otherwise clean germanium (001)-(2×1) surface, reaction SiH2Cl* → SiHCl* + H* (decomposition of an adsorbed fragment; the group's H moves to a surface Ge atom that is two bonds from its site, and its Si atom bonds to a surface Ge atom that is two bonds from its site) at the two atoms of one dimer (Ge-SiH2Cl and Sn-Cl), 2.56 nm² supercell by rev-vdW-DF2//r²SCAN+rVV10 (remark: not checked against measurements; a state with two lone dangling bonds may have a lower, spin-polarized form; the reference surface relaxed to a lower form) => energy change of the reaction 0.58 eV
SiHCl3* dissociation to SiHCl2* + Cl* on the (110) face of Si-terminated Mo3Si carrying 3.7 PF3 per nm², supercell area of 1.35 nm² by optB88-vdW//rev-vdW-DF2 (remark: not checked against measurements) => reaction energy with each species adsorbed separately -0.22 eV
amorphous SiO2 with 2.1 OSiMe3 and 2.1 OH per nm², etch step (*O)3Si(OH) + HF(g) + NH3(g) → (*O)2SiF(OH) + *OH + NH3(g) (HF breaking the Si-O back bond, with NH3 as the proton's relay), at the Si that starts bonded to O at 1.60, O at 1.61, O at 1.62 and O at 1.65 Å, whose 1.61 Å bond breaks, 1.45 nm² cell by HSE06-D3(BJ)//r²SCAN+rVV10 with a ωB97M-V cluster correction (remark: not checked against measurements; one patch of a glass that a learned potential made; one site of one small amorphous model) => reaction energy from separated reactants to separated products 0.79 eV, energy change on forming the adsorbed products from the separated reactants 0.24 eV
β-phase Si3N4(0001) at coverages of 6.0 NH2 nm⁻² and 6.0 NH nm⁻², reaction N-H* + N-AlMe(OiPr)* → (N)2Al(OiPr)* + CH4 (later ligand exchange; following N-H* + AlMe2(OiPr) → N-AlMe(OiPr)* + CH4; the grafted Al is bonded to one N and two NH2 of the surface), cell area 1.50 nm² by r²SCAN+rVV10 (remark: not checked against measurements; other bonds change too) => energy of the separated products relative to the initial state 0.03 eV, reaction energy to the adsorbed products, before desorption -0.13 eV, desorption energy E_des of the gaseous product 0.17 eV
the reaction cyclo[CCCCHCHCH]* → cyclo[CCCCCHCH]* + H* on Si/Ti-terminated Ti5Si3(0001) by RPBE//rev-vdW-DF2 (remark: not checked against measurements; the program warned about an electronic state) => reaction energy with each species adsorbed separately 0.40 eV
Si(111) with a monolayer of H (one on each outermost Si atom), etch step (*Si)3SiCl + HF(g) → (*Si)2SiClF + *SiH (HF breaking the Si-Si back bond), cell area 1.15 nm² by r²SCAN+rVV10 (remark: not checked against measurements; other bonds change too) => product energy minus the sum of the isolated reactant energies -0.27 eV
reaction Al(CH3CH(CH2)CH3)2(hfac)* → Al(CH3CH(CH2)CH3)(hfac)* + CH3CH(CH2)CH3* on Al/Cu-terminated θ-CuAl2(101), hfac: hexafluoroacetylacetonate by RPBE//rev-vdW-DF2 (remark: this method puts whole depositions too far uphill; the surface itself rearranges) => reaction energy with each species adsorbed separately -0.72 eV
elementary step SiH3N(C(CH3)(NCH(CH3)2))(CH(CH3)2)(ads) → SiH2N(C(CH3)(NCH(CH3)2))(CH(CH3)2)(ads) + H(ads) on NiSi(010) with Ni/Si termination, indexed with axes b < a < c by optB88-vdW//rev-vdW-DF2 (remark: not checked against measurements; a lower, chelated state may have been missed) => reaction energy with each species adsorbed separately -0.77 eV
elementary step N2H4* → NH2NH* + H* on the Ru(0001) surface precovered by 3.1 Me-amd nm⁻², 1.59 nm² cell, Me-amd: N,N'-dimethylacetamidinate by RPBE//rev-vdW-DF2 (remark: not checked against measurements) => reaction energy with each species adsorbed separately -0.64 eV
adsorbed Ta(N(CH3)2)5(NH3) → adsorbed Ta(N(CH3)2)5(NH2) + adsorbed H on an N-terminated ε-TaN(10-11) slab by optB88-vdW//rev-vdW-DF2 (remark: this method puts whole depositions too far uphill) => reaction energy with each species adsorbed separately -2.04 eV
HCHO* → CH2* + O* on Rh(111) precovered with 9.9 CO/nm², supercell area of 1.01 nm² by rev-vdW-DF2 (remark: not checked against measurements) => reaction energy with each species adsorbed separately 0.37 eV
As2Se3 in the amorphous state, reaction As-As + HCl → As-Cl + H-As of one molecule with one As-As bond, d(As–As) = 2.5 Å for a single typical bond, attacked As: 2 Se, 1 As, leaving As: 2 Se, 1 As, at 89/101° to the bond by r²SCAN+rVV10 (remark: this method missed its lab check on reaction energies; a learned potential made the glass) => net reaction energy E_rxn (reference: molecule in vacuum and empty glass matrix, negative values favorable) 0.36 eV